First-principles data

Calculations on a neutral Nb vacancy (next to 5 Nb and 3 Rh) in Nb4Rh [R-3m] (35-atom cell) with GGA-PBEsol yield a D(E) averaged from about 0.4 eV below to about 0.4 eV above E_F of 0.909 states/eV per atom.

Calculations on a v_V⁰ center (site 9 of 9) in triclinic V₉S₈ [P1] (34-atom cell, V-rich) with r2SCAN meta-GGA yield an E_f of 1.90 eV.

Calculations on trigonal CsK₂At₃ [P3̄m1] with HISS yield a calculated E_g of 4.18 eV.

With GGA-PBEsol, we obtain for the monoclinic CdHg₄ZnS₆(010) surface [Cm] (6.1 Å film) a calculated min. direct gap of 1.220 eV.

Calculations on a V_Au⁰ center in trigonal ordered Ba₀.₅Ca₀.₅AuSb [P3̄m1] (24-atom cell, from the pure elements) with GGA-PBEsol yield an E_f of 0.73 eV.

With r2SCAN meta-GGA, we obtain for a Lu_Sc center (site 1 of 3) in tetragonal Sc₅IrZn₄ [P4/mmm] (1 in 20) a D(E) averaged from about 0.4 eV below to about 0.4 eV above E_F of 0.637 states/eV per atom.

Calculations on the monoclinic ordered Pb₂CdS₁.₅Se₁.₅(010) surface [C2/m] (18.5 Å film) with HISS+SOC yield an EA of 4.17 eV.

With GGA-PBEsol, we obtain for a (101̄0)-oriented film of Sc₃RuPt₂ (about 12 Å thick ({211} on the underlying cubic axes), with Pd for the outermost Pt) a D(E) averaged from about 0.2 eV below to about 0.2 eV above E_F of 0.525 states/eV per atom.

With GGA-PBEsol, we obtain for a neutral Mn-on-Ge antisite in MnPt7Ge2Bi2 [I4/mmm] (24-atom cell) a D(E) averaged from about 0.4 eV below to about 0.4 eV above E_F of 0.603 states/eV per atom, a spin polarisation in the vicinity of the Fermi level of 20.70 %, a total spin magnetic moment of the cell of 11.23 μ_B and a largest local spin magnetic moment μ_spin of 3.820 μ_B.

With GGA-PBEsol, we obtain for a Cu_Mn center (site 2 of 3) in tetragonal TaMn₅Al₄ [P4/mmm] (1 in 20) an energy of substitution of 0.29 eV.

With Stillinger-Weber (force field), we obtain for Cd3HgS2Te2 [P3m1] a softest optical mode frequency at q = 0 (negative if unstable) of 36.47 1/cm.

With HSE12, we obtain for the black orthorhombic CsPbI₃(010) surface (9.5 Å film) a calculated E_g of 3.84 eV.

With HSE06 hybrid DFT, we obtain for the orthorhombic In₃As₂Sb(110) surface [Cmc2₁] (13.0 Å film) an EA of 3.97 eV.

Calculations on the tetragonal RhIn₄(001) surface [P4/mmm] (17.9 Å film) with r2SCAN+rVV10 yield a work function Φ of 4.01 eV.

With GGA-PBEsol, we obtain for the rhombohedral MnFe₃Ni(112̄0) surface [R3m] (7.3 Å film) (remark: doubtful) a work function Φ of 4.21 eV.

Calculations on the tetragonal Ca₂CuO₂Cl₂(100) surface [I4/mmm] (7.6 Å film) with HSE06 hybrid DFT yield a work function Φ of 5.33 eV.

With r2SCAN meta-GGA, we obtain for an As_Ti center in L12 TiRh₃ (1 in 8) a D(E) averaged from about 0.4 eV below to about 0.4 eV above E_F of 0.787 states/eV per atom.

Calculations on clinopyroxene CaZnGe2O6 [C2/c] with DD-RSH-CAM yield a calculated widest gap in the density of states around E_F of 6.456 eV and a calculated electronic gap between occupied and empty levels of 6.456 eV.

With vdW-DF-cx, we obtain for LiAgScAlSe4 [I-4] a bulk elastic modulus of 42 GPa.

Calculations on a V_Ta⁰ center in hexagonal Ba₃SrTa₂O₉ [P6₃/m] (30-atom cell, from the pure elements) with optB88-vdW (remark: doubtful: it includes the strain energy of another functional's geometry) yield an E_f of 17.20 eV.

With r2SCAN+rVV10, we obtain for an In_Ti center (6-fold site) in cubic Ti₂Ni [Fd3̄m] (1 in 16) an energy of substitution of 0.41 eV.

With GGA-PBEsol, we obtain for the rhombohedral ordered MgSe₀.₂₅Te₀.₇₅(112̄0) surface [R3m] (11.2 Å film) a surface formation energy of 0.37 J/m^2.

Calculations on a V_La⁰ center (next to 4 S, 1 Se and 4 Te) in a sheet of ordered LaSe₀.₅S₀.₅Te₂ (32-atom cell, from the pure elements) with r2SCAN+SOC (remark: doubtful: it includes the strain energy of another functional's geometry) yield an E_f of 7.05 eV.

With HSE06+D3(BJ), we obtain for triclinic Zr₂Sn₃S₅Se₅ [P1] a calculated widest gap in the density of states around E_F of 0.676 eV and a calculated electronic gap between occupied and empty levels of 0.676 eV.

With GGA-PBEsol, we obtain for the rhombohedral Au₂Sn₃(101̄1) surface [R3̄c] (8.8 Å film) a calculated E_g of 0.00 eV.

With rSCAN, we obtain for a C_N center (site 4 of 4) in rhombohedral In₅GaN₆ [R3] (1 in 12) (remark: doubtful: it includes the strain energy of another functional's geometry) an energy of substitution of 3.23 eV.

With r2SCAN+SOC, we obtain for a V_C⁰ center (site 3 of 7) in monoclinic Hf₃Nb₃TiC₇ [Cm] (42-atom cell) a D(E) averaged from about 0.4 eV below to about 0.4 eV above E_F of 0.209 states/eV per atom.

Calculations on the tetragonal ordered Hf₀.₄Zr₀.₆N(001) surface [I4/mmm] (11.3 Å film) with HSE06 hybrid DFT (remark: doubtful: it includes the strain energy of another functional's geometry) yield a surface formation energy of 1.57 J/m^2.

Calculations on tetragonal Pd₅Au₂Sb [I4/mmm] with GGA-PBEsol (remark: without LO-TO splitting) yield a highest Γ-point phonon frequency of 207 1/cm.

Calculations on the orthorhombic BeCdSe₂(010) surface [Pmc2₁] (13.9 Å film) with r2SCAN+D3(BJ) yield an ionization energy of 5.68 eV.

With BEEF-vdW, we obtain for the rhombohedral Co₃Ga₂Al₂(0001) surface [R3̄m] (12.8 Å film) a D(E) averaged from about 0.2 eV below to about 0.2 eV above E_F of 0.727 states/eV per atom.

Calculations on a V_Cd⁰ center (site 2 of 3) in monoclinic ordered Cd₀.₆Hg₀.₄Te [Cm] (30-atom cell, from the pure elements) with GGA-PBEsol (remark: doubtful) yield an E_f of 2.08 eV.